DFT results

## amorphous SiO2 with a surface OH concentration of 4.1 per nm², reaction O-H* + O-AlBr2* → (O)2AlBr* + HBr (later ligand exchange; following O-H* + AlBr3 → O-AlBr2* + HBr; the grafted Al is bonded to one O and one OH of the surface), 1.45 nm² cell
transition-state theory on ωB97M-V//r²SCAN+rVV10 results
remark: r2SCAN+rVV10 missed its lab check on barriers; one patch of a glass that a learned potential made; the products lie above the transition state
log10 of the rate constant of crossing the barrier in s⁻¹ (100 °C): -3.8
log10 of the rate constant of crossing the barrier in s⁻¹ (200 °C): -0.1
log10 of the rate constant of crossing the barrier in s⁻¹ (300 °C): 2.3
log10 of the rate constant of crossing the barrier in s⁻¹ (400 °C): 3.9